Computed values

crystal, symmetry, system, functional, remark, result
SnTiS3Se, -, "neutral tin on the titanium site (Sn_{Ti}) (next to 4 S and 2 Se) in a sheet, supercell size: 36 atoms", HSE06, doubtful, E_vac − E_CBM 5.38 eV
Ag5IrCa6, #65, -, HSE06, -, calculated band gap 0.00 eV
Ga2InPAs2, #156, "substitutional selenium impurity at the phosphorus site (Se_{P}) (site 2 of 2), site fraction 1/8", r2SCAN, -, calculated highest occupied to lowest unoccupied eigenvalue gap 0.000 eV
NiIrBaAs2, #119, -, MACE-MPA-0 (machine-learned potential), -, elastic stiffness constant C44 29.82 GPa; νH 0.337; polycrystalline longitudinal sound velocity 3.377 km s⁻¹; polycrystalline transverse sound velocity 1.675 km s⁻¹; θD^el 201.3 K
ordered Mg0.5Zn0.5Sc(110) surface, #123, 9.4 Å slab, HSE06, doubtful: it includes the strain energy of another functional's geometry, γ_surf 1.29 J m⁻²
FeIn2S4, I-42m, "(101) surface, 4.9 Å film", HSE06, -, ionisation energy 6.33 eV
MgYRh, Pnma, "(001) surface, 12.7 Å film", PBEsol, -, work function Φ 3.21 eV
AlAu2La2(100) surface, #127, 11.8 Å slab, vdW-DF3-opt1, doubtful: it includes the strain energy of another functional's geometry, γ_surf 1.25 J m⁻²
Mg4Sc5Au, P4/mmm, "neutral Mg vacancy (8-fold site), 40-atom cell", HSE06, -, DOS within ~0.4 eV of EF 0.725 states/eV per atom
OsPuB4, #65, "substitutional ruthenium impurity at the osmium site (Ru_{Os}), site fraction 1/4", PBEsol, not the ground state, substitution energy E_sub -0.28 eV
ordered WPd6In0.5Ga0.5, #139, -, r2SCAN-L, -, V/N 15.4 Å3/atom
Tl2ThF6, #189, "neutral native thallium interstitial (Tl_{i}), supercell size: 27 atoms", r2SCAN, -, maximum atomic displacement in the host lattice 1.013 Å